Computed values

We ran GGA-PBEsol on the band of the C-H stretch of CH3 bonded to C (the 3rd highest in wavenumber of 3 such; one mode per cell) at the reacting site after the step Hf(NEtMe)4 → Hf(NEtMe)3* + NEtMe* on pristine β-Si3N4(0001) (cell area 1.5 nm²) (remark: such values missed their lab check in r2SCAN+rVV10; the product may have lower forms) and found that its harm. freq. is 2796 cm-1. When the Nb–N complex (Nb_Hf–N_i) in monoclinic HfO2 (space group #14) (charge +2, C1 symmetry, local vibrational mode: the only one) is calculated with HSE06 at r2SCAN's lattice (remark: its lab check passed, but had no case like this), the harm. freq. is 973 cm-1.